DFT results

When BeZnSn2N4 (I-4, no. 82) is calculated with DFT (r2SCAN), the electron effective mass m* is 0.13 mₑ.
We ran DFT (PBEsol) on GeCdSn2SbAs3 (Cm) and found that its formation energy is 0.07 eV/atom.